Simulation summary

[rev-vdW-DF2] Zr(CH3)Cp2 adsorbed on Si-terminated ZrSi2(021) (axes c < a < b): minimum bond length from adsorbed-species zirconium to surface silicon = 2.91 angstrom, minimum bond length from adsorbed-species carbon to surface silicon = 1.96 angstrom, minimum bond length from adsorbed-species carbon to surface zirconium = 2.81 angstrom, longest Zr–C bond in the adsorbed species = 2.82 angstrom, Zr-H bond length of the adsorbed species = 2.20 angstrom, d_max(C-C) within the adsorbate = 1.42 angstrom